Q: What does r2SCAN+rVV10 give for I4/mcm Ta2Ni(110) on R3m GeTe(11-20)?
A: The shortest interfacial contact distance is 2.61 Å and the interfacial dipole energy is -0.897 eV.

Q: What does r2SCAN+rVV10 give for trigonal Ni2In3 (0001)/cubic ZnS (110)?
A: The shortest interfacial contact distance is 2.45 Å and the interfacial dipole energy is -0.689 eV.

Q: What does r2SCAN+rVV10 give for P6/mmm ScB2(10-11) on R-3c Ga2O3(0001)?
A: The shortest interfacial contact distance is 1.57 Å and the interfacial dipole energy is 0.0838 eV.

Task: estimate the r2SCAN+rVV10 result for body-centered cubic Ta (110)/rhombohedral AlF3 (10-14), fit 2.
Answer: shortest interfacial contact distance 2.19 Å and interfacial dipole energy -1.91 eV

Q: What does r2SCAN+rVV10 give for face-centered cubic Pb (111)/trigonal PtS2 (0001)?
A: The shortest interfacial contact distance is 3.33 Å and the interfacial dipole energy is -1.54 eV.

Task: estimate the r2SCAN+rVV10 result for tetragonal Hf5Te4 (110)/trigonal Te (10-10).
Answer: shortest interfacial contact distance 2.86 Å and interfacial dipole energy -1.29 eV

Q: What does r2SCAN+rVV10 give for L12 TmIn3 (111)/trigonal HfSe2 (0001)?
A: The shortest interfacial contact distance is 3.02 Å and the interfacial dipole energy is -0.927 eV.

Task: estimate the r2SCAN+rVV10 result for rock-salt NbN (100)/orthorhombic AlO2H (100).
Answer: shortest interfacial contact distance 1.64 Å and interfacial dipole energy 0.408 eV